First-principles data

Calculations on Sr2OI2 in Ibam with DFT-PBEsol yield a low-frequency dielectric constant of 10.

With DFT-PBEsol, we obtain for RbGaSbH in P3m1 (remark: doubtful) a low-frequency dielectric constant of 13.

With GAM, we obtain for Li2TlSbO4 in I-42m (on the lattice of Li2TlAsO4) a low-frequency dielectric constant of 11.

With r2SCAN+D3(BJ), we obtain for tetragonal Ba1 Cu2 O2 in I4_1/amd (+2.25% shear strain between [001] and [100]) a low-frequency dielectric constant of 14.